Computed values

NiRh$_2$ (Immm)
functional: r2SCAN meta-GGA
bulk modulus B$_0$: 236 GPa